DFT results

| Crystal | Space group | Functional | Mean bond length between the Bi site and its 6 nearest neighbours [Å] |
|---|---|---|---|
| BiAu | P21/m | PBEsol | 3.024 |
| SnGeBi4Te8 | C2/m | r2SCAN+rVV10 | 3.166 |